NiPtSi<sub>2</sub>(100) surface in Pmn2<sub>1</sub>, film thickness 3.5 Å | LDA | surface energy: 1.74 J/m²
LiAlPI in R3m, (11-20) surface, 6.3 Å film | LDA (remark: doubtful: the cells may differ in a second way, such as a distortion that only some of them made, so their differences needn't come from the stated change) | surface energy: -0.13 J/m²
Hg<sub>2</sub>PBr(11-20) surface in R3m, film thickness 6.4 Å | revPBE | surface energy: 0.12 J/m²
ordered CoGe<sub>0.5</sub>Si<sub>0.5</sub>(001) surface in P2<sub>1</sub>, film thickness 13.5 Å | GGA-PBEsol | surface energy: 2.22 J/m²
rock-salt TiN(110) surface in Fm-3m, film thickness 9.0 Å | WC (remark: doubtful: it includes the strain energy of another functional's geometry) | surface energy: 3.01 J/m²
gamma-MoC(11-20) surface, film thickness 8.7 Å | GGA-PBE (remark: doubtful: it includes the strain energy of another functional's geometry) | surface energy: 3.36 J/m²
CoNiGeSi in Pmn21, (010) surface, 15.8 Å film | r²SCAN | surface energy: 2.32 J/m²
Cr<sub>3</sub>Ti<sub>3</sub>S(010) surface in Cm, film thickness 3.8 Å | GGA-PBE (remark: doubtful: it includes the strain energy of another functional's geometry) | surface energy: 2.11 J/m²
wurtzite MgO(10-10) surface, film thickness 14.3 Å | MS2 (remark: doubtful: it includes the strain energy of another functional's geometry) | surface energy: 1.46 J/m² [experimental value: MgO (Fm-3m): surface energy 1.2 J/m² (298 K)]
β1-NiZn in P4/mmm, (110) surface, 7.5 Å film | PET-OMat-S (machine-learned potential) | surface energy: 1.60 J/m²
face-centered cubic Ag(111) surface, film thickness 14.4 Å | PET-MAD-S 1.6 (machine-learned potential) | surface energy: 0.92 J/m² [experimental value: Ag (Fm-3m): mean surface energy 1.12 J/m² (at the melting point)]
PbCa<sub>2</sub>O<sub>4</sub>(010) surface in Pbam, film thickness 5.0 Å | PBE+D3 (remark: doubtful: it includes the strain energy of another functional's geometry) | surface energy: 1.40 J/m²
CoPdO<sub>2</sub> delafossite(11-20) surface, film thickness 7.0 Å | GGA-PBEsol | surface energy: 1.71 J/m²
PdNi in R-3m, (11-20) surface, 9.4 Å film | GGA-PBE | surface energy: 1.66 J/m²
Co<sub>9</sub>WTa<sub>2</sub>(0001) surface in R-3m, film thickness 12.3 Å | MACE-MPA-0 (machine-learned potential) | surface energy: 2.56 J/m²
TiSi in Cmmm, (010) surface, 8.3 Å film | GGA-PBE (remark: doubtful: it includes the strain energy of another functional's geometry) | surface energy: 1.17 J/m²
AlGa<sub>5</sub>As<sub>6</sub>(010) surface in Cm, film thickness 18.3 Å | GGA-PBE (remark: doubtful: the reference from which the result counts may be unsound) | surface energy: 0.57 J/m²
NiPdCoMn(110) surface in Pmm2, film thickness 6.4 Å | GGA-PBEsol | surface energy: 1.95 J/m²
ordered Mg<sub>0.5</sub>Zn<sub>0.5</sub>O(11-20) surface in R-3m, film thickness 5.9 Å | GGA-PBE | surface energy: 1.92 J/m²
NiRuHf<sub>2</sub>(110) surface in P4/mmm, film thickness 9.1 Å | GGA-PBE | surface energy: 1.79 J/m²
BiPt<sub>2</sub>Y<sub>2</sub>Sb(11-20) surface in R3m, film thickness 9.4 Å | PET-OMat-S (machine-learned potential) | surface energy: 1.03 J/m²
(100)-oriented monoclinic WMoIn2As2 surface in #12, 18.7-Å-thick slab | GGA-PBE (remark: doubtful: it includes the strain energy of another functional's geometry) | surface energy: 0.13 J/m²
K<sub>3</sub>P(0001) surface in P6<sub>3</sub>/mmc, film thickness 5.1 Å | revPBE+D3(BJ) (remark: doubtful: it includes the strain energy of another functional's geometry) | surface energy: 0.35 J/m²
SnInNi<sub>2</sub>(110) surface in Fm-3m, film thickness 9.0 Å | WC (remark: doubtful: it includes the strain energy of another functional's geometry) | surface energy: 0.85 J/m²